We ran rSCAN on an Ag dopant on a Mo site (14-fold site) in Mo₂WTa₃ [Amm2, No. 38] (25% Ag) and found that its density of states within about 0.4 eV of the Fermi level is 0.769 states/eV per atom.